With r²SCAN+SOC, we obtain for a (100)-oriented surface of Pd5Cu2Sb (I4/mmm) (4.0 Å film) (remark: doubtful: it includes the strain energy of another functional's geometry) a γ_surf of 1.48 J/m^2.
With HSE06, we obtain for the (100) surface of LaGa3Al (I4mm) (9.0 Å film) (remark: doubtful: it includes the strain energy of another functional's geometry) a γ_surf of 0.65 J/m^2.
Calculations on a (100)-oriented surface of CaFePN (P4/nmm) (3.6 Å film) with r²SCAN+SOC (remark: doubtful: it includes the strain energy of another functional's geometry) yield a γ_surf of 1.64 J/m^2.
With HSE06, we obtain for a (101)-oriented surface of La4YSn3 (I4/mcm) (5.6 Å film) (remark: doubtful: it includes the strain energy of another functional's geometry) a γ_surf of 0.87 J/m^2.
With PET-MAD-S 1.6 (machine-learned potential), we obtain for a (010)-oriented surface of ZnGePAs (Cc) (15.7 Å film) a γ_surf of 0.78 J/m^2.
With MACE-MPA-0 (machine-learned potential), we obtain for a (101)-oriented surface of Co2CuAl3 (P4/mmm) (10.8 Å film) a γ_surf of 2.20 J/m^2.
With SG4, we obtain for a (001)-oriented surface of YRe4Si2 (P4_2/mnm) (6.2 Å film) (remark: doubtful: it includes the strain energy of another functional's geometry) a γ_surf of 3.19 J/m^2.
With r2SCAN, we obtain for the (010) surface of Ga2AlAsSe3 (Cm) (3.9 Å film) a γ_surf of 0.40 J/m^2.
Calculations on a (110)-oriented surface of AuZnGe (F-43m) (6.4 Å film) with optB88-vdW (remark: doubtful: it includes the strain energy of another functional's geometry) yield a γ_surf of 1.02 J/m^2.
With PBEsol, we obtain for a (100)-oriented surface of Ba6Au2Al (Fmmm) (11.4 Å film) a γ_surf of 0.42 J/m^2.
With PBEsol, we obtain for the (100) surface of SrAg2GaGe (I4mm) (6.7 Å film) a γ_surf of 0.97 J/m^2.
With PET-OMat-S (machine-learned potential), we obtain for a (001)-oriented surface of NbPt2Pd6 (C2/m) (11.8 Å film) a γ_surf of 1.45 J/m^2.
Calculations on a (11-20)-oriented surface of Mg2Pb3S3Se2 (R3m) (8.1 Å film) with HISS+SOC (remark: doubtful: it includes the strain energy of another functional's geometry) yield a γ_surf of 0.24 J/m^2.
Calculations on a (001)-oriented surface of YInGaN3 (P2_1) (10.6 Å film) with HSE06 yield a γ_surf of 1.48 J/m^2.
With HSEsol, we obtain for a (100)-oriented surface of Hf2CoGe2 (P4/mbm) (12.4 Å film) (remark: doubtful: it includes the strain energy of another functional's geometry) a γ_surf of 2.03 J/m^2.
With r2SCAN, we obtain for the (101) surface of PdZnIn4 (P4/mmm) (11.1 Å film) a γ_surf of 0.71 J/m^2.